First-principles data

When rhombohedral Y2BiSbO6 (R3, rhombohedral) is calculated with MACE-MPA-0+D3(BJ) (machine-learned potential), the polycrystalline shear wave velocity is 2.141 km s⁻¹ and the elastic Debye temperature θ_D is 277.3 K.
We ran DFT-PBEsol on orthorhombic Zr2ZnAl (Amm2, orthorhombic) and found that its polycrystalline shear wave velocity is 3.148 km s⁻¹ and its elastic Debye temperature θ_D is 392.2 K.
When monoclinic TiWO5 (Cm, monoclinic) is calculated with DFT-PBEsol, the polycrystalline shear wave velocity is 3.071 km s⁻¹ and the elastic Debye temperature θ_D is 435.9 K.
We ran PET-OMat-S (machine-learned potential) on Mn2RuAl5 (Imm2) and found that its polycrystalline shear wave velocity is 3.489 km s⁻¹ and its elastic Debye temperature θ_D is 486.2 K.
When orthorhombic Cu2ZnGeTe2Se2 (Fmm2, orthorhombic) is calculated with PET-MAD-S 1.6 (machine-learned potential), the polycrystalline shear wave velocity is 2.111 km s⁻¹ and the elastic Debye temperature θ_D is 242.0 K.
We ran DFT-PBEsol on monoclinic ordered Sr0.5Ca0.5LaAgTe3 (Pm, monoclinic) and found that its polycrystalline shear wave velocity is 1.827 km s⁻¹, its elastic Debye temperature θ_D is 192.3 K and its harmonic average of the effective mass of holes over crystal directions is 0.374 m0.
We ran PET-OMat-S (machine-learned potential) on monoclinic CoNi3B4 (Pm, monoclinic) and found that its polycrystalline shear wave velocity is 3.927 km s⁻¹ and its elastic Debye temperature θ_D is 655.3 K.
We ran DFT-PBEsol on Mn2Ga3 (P4/m) and found that its polycrystalline shear wave velocity is 2.791 km s⁻¹ and its elastic Debye temperature θ_D is 391.8 K.
When tetragonal CaMgAgGaSe4 (I-4, tetragonal) is calculated with PET-OMat-S (machine-learned potential), the polycrystalline shear wave velocity is 1.615 km s⁻¹ and the elastic Debye temperature θ_D is 178.1 K.
When monoclinic Li3AcAsP (C2/m, monoclinic) is calculated with DFT (r2SCAN), the polycrystalline shear wave velocity is 2.868 km s⁻¹ and the elastic Debye temperature θ_D is 348.1 K.
We ran DFT-PBEsol on Sn2GeSi2 (C2/m) and found that its polycrystalline shear wave velocity is 2.815 km s⁻¹ and its elastic Debye temperature θ_D is 314.7 K.
We ran PET-OMat-S (machine-learned potential) on hexagonal HfTi2Te3 (P-62c, hexagonal) and found that its polycrystalline shear wave velocity is 2.729 km s⁻¹ and its elastic Debye temperature θ_D is 319.8 K.
When orthorhombic Ta4VNi (Amm2, orthorhombic) is calculated with PET-OMat-S (machine-learned potential), the polycrystalline shear wave velocity is 1.818 km s⁻¹ and the elastic Debye temperature θ_D is 241.4 K.
When MgAgInSeS2 (Cm) is calculated with DFT-PBEsol, the polycrystalline shear wave velocity is 1.851 km s⁻¹ and the elastic Debye temperature θ_D is 214.0 K.
We ran DFT-PBEsol on tetragonal VMn5Ga4 (P4/mmm, tetragonal) and found that its polycrystalline shear wave velocity is 2.805 km s⁻¹ and its elastic Debye temperature θ_D is 404.0 K.
We ran MACE-MPA-0+D3(BJ) (machine-learned potential) on Zr3TiNi4Ge4 (P-43m) and found that its polycrystalline shear wave velocity is 3.234 km s⁻¹ and its elastic Debye temperature θ_D is 425.7 K.
We ran PET-OMat-S (machine-learned potential) on tetragonal Ti4Nb3WCu4 (I4mm, tetragonal) and found that its polycrystalline shear wave velocity is 2.334 km s⁻¹ and its elastic Debye temperature θ_D is 313.9 K.
When triclinic AgZnPSO3 (P1, triclinic) is calculated with SevenNet-l3i5 (machine-learned potential), the polycrystalline shear wave velocity is 1.955 km s⁻¹ and the elastic Debye temperature θ_D is 256.1 K.
We ran DFT-PBEsol on SrCo5P2 (Immm) and found that its polycrystalline shear wave velocity is 3.563 km s⁻¹ and its elastic Debye temperature θ_D is 505.4 K.
When Zn12Sb5As3O24 (P1) is calculated with SevenNet-0+D3(BJ) (machine-learned potential), the polycrystalline shear wave velocity is 1.733 km s⁻¹ and the elastic Debye temperature θ_D is 228.6 K.
We ran PET-OMat-S (machine-learned potential) on Mg6TeSe5 (C2/m) and found that its polycrystalline shear wave velocity is 2.994 km s⁻¹ and its elastic Debye temperature θ_D is 352.6 K.
When monoclinic Sc10SbAs7Se2 (Pm, monoclinic) is calculated with PET-OMAD-S (machine-learned potential), the polycrystalline shear wave velocity is 3.188 km s⁻¹ and the elastic Debye temperature θ_D is 386.0 K.
We ran DFT-PBEsol on trigonal Ba3RuFe2O9 (P-3m1, trigonal) and found that its polycrystalline shear wave velocity is 3.556 km s⁻¹ and its elastic Debye temperature θ_D is 512.0 K.
When MgAgInSe2S (Cm) is calculated with DFT-PBEsol, the polycrystalline shear wave velocity is 1.741 km s⁻¹ and the elastic Debye temperature θ_D is 198.3 K.
We ran PET-OMAD-S (machine-learned potential) on monoclinic ordered Ta0.75Nb0.25P (Cm, monoclinic) and found that its polycrystalline shear wave velocity is 3.134 km s⁻¹ and its elastic Debye temperature θ_D is 419.9 K.
We ran MACE-MPA-0 (machine-learned potential) on Bi2SbAs5Te6 (Pm) and found that its polycrystalline shear wave velocity is 1.465 km s⁻¹ and its elastic Debye temperature θ_D is 156.8 K.
We ran MACE-MPA-0 (machine-learned potential) on monoclinic Sc5Bi2Sb2Te (C2/m, monoclinic) and found that its polycrystalline shear wave velocity is 2.473 km s⁻¹ and its elastic Debye temperature θ_D is 274.5 K.
We ran DFT-PBEsol on NiAgIn2 (Imm2) and found that its polycrystalline shear wave velocity is 2.011 km s⁻¹ and its elastic Debye temperature θ_D is 254.7 K.
We ran Stillinger-Weber (force field) on monoclinic ordered Cd0.1Hg0.1Zn0.8S0.2Te0.8 (Cm, monoclinic) and found that its polycrystalline shear wave velocity is 1.958 km s⁻¹ and its elastic Debye temperature θ_D is 216.9 K.
We ran DFT (r2SCAN) on monoclinic Ca3Y3As2PS3 (Cm, monoclinic) and found that its polycrystalline shear wave velocity is 3.529 km s⁻¹ and its elastic Debye temperature θ_D is 403.0 K.
When tetragonal SrLaCu2Ga12 (I4/mmm, tetragonal) is calculated with SevenNet-l3i5 (machine-learned potential), the polycrystalline shear wave velocity is 1.526 km s⁻¹ and the elastic Debye temperature θ_D is 191.4 K.
When triclinic Cu3TaNbO8 (P1, triclinic) is calculated with DFT (r2SCAN) (remark: not the ground state), the polycrystalline shear wave velocity is 2.899 km s⁻¹ and the elastic Debye temperature θ_D is 427.0 K.